MoGeO2 [R-3m, No. 166] by HSE12s (remark: without LO-TO splitting) -> ω_max(Γ) 608 cm^-1
B2 CoHf [Pm-3m, No. 221], lattice fixed to that of CoIn by HISS -> average DOS within approximately ±0.2 eV of the Fermi level 0.231 states/eV per atom, DOS spin polarization near EF 86.56 %, maximum site-projected spin moment 1.796 Bohr magnetons